Simulation summary

| formula | case | method | remark | In 3d XPS binding energy shift vs. the mean over In atoms in the defect-free film [eV] |
|---|---|---|---|---|
| a-InGaZnO4 | In atom (with a share of the trapped electrons; neighbours O at 2.10, 2.13, 2.15 and 2.20 Å; nearest metal Ga at 2.97 Å; 3.29 Å from the defect) at interstitial H (charge -1; as a hydroxyl; nearest metals Zn at 2.4 Å, Ga at 2.4 Å, Zn at 2.7 Å, In at 3.1 Å and In at 3.3 Å) | LAK ΔSCF on r2SCAN geometries | not checked against measurements; a learned potential made the glass; metals trap two of the electrons, and in HSE06 such forms are almost never as stable as charge +1; includes a lasting rearrangement of the glass; without the cell's charged background, about 0.2 eV higher per unit of positive charge | -0.32 |